First-principles data

compound	symmetry	functional	alloy formation enthalpy from the R-3 parent compounds SiSbTe3 and SiSbSe3 [meV per atom]
Si2Sb2Te3Se3	No. 1	optB86b-vdW	4.495